Within HSE06, CaVMnP2 (I-4m2) (remark: doubtful) is found to have an electronic DOS in a window of about ±0.2 eV centered on the Fermi energy of 0.242 states/eV per atom, a spin polarisation near the Fermi level of -87.68 % and a maximum atom-resolved spin moment of 3.646 Bohr magnetons. Within WC, TiNiCo5 (P4/mmm) (on the lattice of TiNiPt5) (remark: doubtful) is found to have an electronic DOS in a window of about ±0.2 eV centered on the Fermi energy of 1.642 states/eV per atom, a spin polarisation near the Fermi level of -82.97 % and a maximum atom-resolved spin moment of 1.661 Bohr magnetons. Hf₂CuPd intermetallic (Fm3̄m) was studied in HSE06, where its electronic DOS in a window of about ±0.2 eV centered on the Fermi energy equals 0.829 states/eV per atom and its avg. Fermi velocity vF equals 4.279 10⁵ m/s. Within BEEF-vdW, TaMoC₂ (tantalum molybdenum carbide) (R3m) is found to have an electronic DOS in a window of about ±0.2 eV centered on the Fermi energy of 0.394 states/eV per atom and an avg. Fermi velocity vF of 4.882 10⁵ m/s. YScAuAg (F-43m) was studied in vdW-DF3-opt1, where its electronic DOS in a window of about ±0.2 eV centered on the Fermi energy equals 0.756 states/eV per atom and its avg. Fermi velocity vF equals 3.994 10⁵ m/s. BaAg₂Si₂ (barium silver silicide) (I4/mmm) was studied in rev-vdW-DF2, where its electronic DOS in a window of about ±0.2 eV centered on the Fermi energy equals 0.358 states/eV per atom. V₄FeNi intermetallic (P4/mmm) was studied in LDA, where its electronic DOS in a window of about ±0.2 eV centered on the Fermi energy equals 1.583 states/eV per atom and its maximum atom-resolved spin moment equals 0.000 Bohr magnetons. HfFe₅ intermetallic (F4̄3m) (+3.6% uniaxial strain along [110]) was studied in HSE06, where its electronic DOS in a window of about ±0.2 eV centered on the Fermi energy equals 0.230 states/eV per atom, its spin polarisation near the Fermi level equals 15.83 %, its maximum atom-resolved spin moment equals 3.208 Bohr magnetons, its E_strained − E_unstrained equals 11.80 meV per atom and its tension-positive uniaxial stress equals 7.260 GPa. Within HSE06, VIr3 (P63/mmc) (remark: doubtful) is found to have an electronic DOS in a window of about ±0.2 eV centered on the Fermi energy of 0.301 states/eV per atom. Within PBEsol, Ti₄ZrRh intermetallic (P4/mmm) (on the lattice of Hf4ZrRh) is found to have an electronic DOS in a window of about ±0.2 eV centered on the Fermi energy of 1.276 states/eV per atom, an orientationally averaged unscreened plasma frequency of 3.067 eV, an ωp (basal plane) of 3.478 eV, a c-axis Drude plasma frequency of 2.003 eV, a direction-averaged resistivity scaling figure of merit (ρ0λ) of 14.13 10⁻¹⁶ Ω m² and an ab-plane ρ × λ of 11.06 10⁻¹⁶ Ω m². BaGe2 (R-3m) (on the lattice of SrGe2) was studied in rev-vdW-DF2, where its electronic DOS in a window of about ±0.2 eV centered on the Fermi energy equals 0.227 states/eV per atom and its avg. Fermi velocity vF equals 4.029 10⁵ m/s. HfVN2 (Pmmn) (on the lattice of HfTiN2) was studied in HSE06, where its electronic DOS in a window of about ±0.2 eV centered on the Fermi energy equals 0.285 states/eV per atom.